Computed values

At the GGA-PBEsol level, SrCoNiP₂ (space group #119) shows a formation energy of -0.86 eV per atom.